Simulation summary

Task: estimate the r2SCAN result for PdAu4Ag3 (I4/mmm) (+1.2% (001) biaxial strain).
Answer: strain normal to the (001) plane -1.897 %

Q: What does rev-vdW-DF2 give for ordered Sn0.625Ge0.375O (P4mm) (+2.4% (001) biaxial strain)?
A: The strain normal to the (001) plane is -1.667 %.

Q: What does r2SCAN give for V7Rh (I4/mmm) (-3% (001) biaxial strain)?
A: The strain normal to the (001) plane is 2.815 %.

Task: estimate the PBEsol result for CeSF (P4/nmm) (-0.75% (001) biaxial strain).
Answer: strain normal to the (001) plane 0.679 %

Task: estimate the r2SCAN result for TaCo4Al5 (P4/mmm) (+0.5% (001) biaxial strain).
Answer: strain normal to the (001) plane -0.420 %

Task: estimate the PBEsol result for BeZnTe2 (P-4m2) (+1.5% (001) biaxial strain).
Answer: strain normal to the (001) plane -1.476 %

Q: What does PBEsol give for Ti2Cu3 (I4/mmm) (+1% (001) biaxial strain)?
A: The strain normal to the (001) plane is -1.328 %.

Task: estimate the HSE06 result for scheelite-type ScVO4 (I41/a) (+0.5% biaxial strain in the (001) plane).
Answer: strain normal to the (001) plane -0.478 %

Task: estimate the r2SCAN result for LaAuGa6 (P4/mmm) (-3% (001) biaxial strain).
Answer: strain normal to the (001) plane 3.166 %

Q: What does HSE06 give for CdSiP2 (I-42d) (-0.75% (001) biaxial strain)?
A: The strain normal to the (001) plane is 0.887 %.

Task: estimate the PBEsol result for UPt2In (I4/mmm) (+1% (001) biaxial strain).
Answer: strain normal to the (001) plane -1.238 %

Task: estimate the PBEsol result for MnFe2PtNi2 (P4mm) (-1% biaxial strain in the (001) plane) (remark: doubtful).
Answer: strain normal to the (001) plane 0.990 %

Q: What does HSE06 give for SiSn (I-4) (-1.6% biaxial strain in the (001) plane)?
A: The strain normal to the (001) plane is 1.280 %.